Calculated properties

1. CuCdGe2As4 (I-4), -2.4% biaxial strain in the (001) plane: GGA-PBEsol mean atomic volume 23 Å^3/atom
2. Mg1 S1 Se1 Zn1 (No. 6), +1.6% biaxial strain parallel to (001): r²SCAN mean atomic volume 23 Å^3/atom
3. Nb2 S3 Se3 V1 (No. 156): rev-vdW-DF2 mean atomic volume 20 Å^3/atom
4. Cr1 Hf1 N7 Nb5 (No. 107): GGA-PBEsol mean atomic volume 10 Å^3/atom
5. Pd4CuAg (C2/m): PET-OMAD-S (machine-learned potential) mean atomic volume 14 Å^3/atom
6. Ca1 O3 Sb1 (No. 148): SevenNet-l3i5 (machine-learned potential) mean atomic volume 14 Å^3/atom
7. Ag1 B1 Ga1 Na1 O4 (No. 82): SevenNet-l3i5 (machine-learned potential) mean atomic volume 11 Å^3/atom
8. Al3 In2 N1 P4 (No. 160): r²SCAN mean atomic volume 20 Å^3/atom